First-principles data

TaFe<sub>2</sub>B<sub>4</sub> in Immm; DFT (PBEsol); theoretical E<sub>g</sub>: 0.00 eV
β-Ge<sub>3</sub>N<sub>4</sub> in P6<sub>3</sub>/m, starting from the P63 structure; DFT (PBEsol); min. optical phonon freq. at Γ (imag. as negative): 105.3 cm-1; average ε<sub>∞</sub>: 5.128
ZrTiN<sub>2</sub> in P4/mmm; r2SCAN meta-GGA; density of states within about 0.2 eV of the Fermi energy: 0.413 states/eV per atom; Fermi velocity averaged over the Fermi surface: 7.397 10⁵ m/s
Li<sub>2</sub>Ta<sub>2</sub>P<sub>3</sub>Cl<sub>3</sub> in Amm2; MACE-MPA-0 (machine-learned potential) (remark: doubtful: it relaxed to a cell whose proportions differ from the given one's by over 8%; without LO-TO splitting); highest-frequency Γ mode without LO–TO splitting: 376 cm-1
rhombohedral InGaAl2O6 in R3, under biaxial strain of -0.8% in the (0001) plane; DFT (PBE); cell volume per atom: 9.9 A^3/atom
KFeCl4 in P21/c, no spin; PBE0 (remark: doubtful: the run may have ended in a false, metastable or unconverged electronic or spin state); theoretical E<sub>g</sub>: 3.17 eV
Ti<sub>3</sub>NiSi<sub>4</sub> in Pm, -1% isotropic strain within the (001) plane; DFT (PBEsol); lattice parameter a: 4.891 Å; lattice parameter b: 3.829 Å; cell length c: 6.000 Å; mass per unit volume: 4.757 g cm⁻³; average nearest-neighbour interatomic distance: 2.415 Å; smallest first-neighbour distance of titanium: 2.465 Å
HfGeSi4O12 in C2; DFT (PBEsol); smallest first-neighbour distance of oxygen: 1.625 Å
Al2YLuO6 in P-3m1, No. 164; MACE-MPA-0+D3(BJ) (machine-learned potential); E<sub>f</sub>: -3.51 eV per atom
LuMn<sub>6</sub>Sn<sub>4</sub>Ge<sub>2</sub> in P6/mmm; SCAN; net spin moment: 1.09 μB/atom
MgZnSSe in P4/mmm; DFT (PBE) (remark: doubtful); density of states within about 0.2 eV of the Fermi energy: 0.091 states/eV per atom
L12 LaSn<sub>3</sub> in Pm-3m; DFT (PBEsol) (remark: doubtful); density of states within about 0.2 eV of the Fermi energy: 0.605 states/eV per atom; Fermi velocity averaged over the Fermi surface: 5.581 10⁵ m/s